Calculated properties

1. wurtzstannite Cu2HgGeS4: DFT-PBEsol heat of formation -0.33 eV atom⁻¹
2. Ta4Ru3RhGa2Al2 (Imm2): DFT-HSE06 computed VBM–CBM gap 0.00 eV